Computed values

Calculations on the reaction [C4H9S]* + MoO2Cl2 → Cl* + [C4H9S]MoO2Cl at a full inhibitor layer of butanethiol (bound by BuSH → C4H9S* + ½ H2; 5.6 per nm²) on clean Cu(110) (slab cell with a surface area of 1.08 nm²) with r2SCAN+rVV10 (remark: not checked against measurements) yield a reaction energy with the products still adsorbed, referenced to the separated reactants of -0.91 eV and an overall reaction energy, separated reactants to separated products of 0.67 eV.
Calculations on the reaction MoCl5 → MoCl4* + Cl* at a full inhibitor layer of FC6H4NH2 (bound by FC6H4NH2 → C6H5NF* + ½ H2; 2.7 per nm²), less one molecule per cell, on clean W(110) (slab cell with a surface area of 1.48 nm²) with r2SCAN+rVV10 (remark: the inhibitors move aside, over an unknown barrier) yield a Bader net atomic charge of the reacting Mo at the saddle point of 1.14 e and a Bader net atomic charge of the reacting Cl at the saddle point of -0.58 e.
Calculations on the reaction O-H* + AlH3(NMe3) → O-AlH2(NMe3)* + H2 (AlH3(NMe3) = trihydrido(trimethylamine)aluminium) on amorphous SiO2 with 4.1 OH per nm² (1.45 nm² cell) with r2SCAN+rVV10 (remark: one patch of a glass that a learned potential made; the slab has a lower form) yield a Bader net atomic charge of the reacting O at the saddle point of -1.55 e and a Bader net atomic charge of the reacting Al at the saddle point of 2.40 e.
Calculations on the reaction O-H* + HfCpCl3 → O-Hf(C5H5)Cl2* + HCl (HfCpCl3 = trichloro(cyclopentadienyl)hafnium) at a full inhibitor layer of aniline (bound by aniline + OH* → C6H6N* + H2O; 4.2 per nm²), less one molecule per cell, on a-HfO₂ (6.7 OH/nm²) (slab cell with a surface area of 1.19 nm²) with HSE06-D3(BJ)//r2SCAN+rVV10 (remark: not checked against measurements; one patch of a glass that a learned potential made; other bonds change too) yield an overall reaction energy, separated reactants to separated products of 0.29 eV.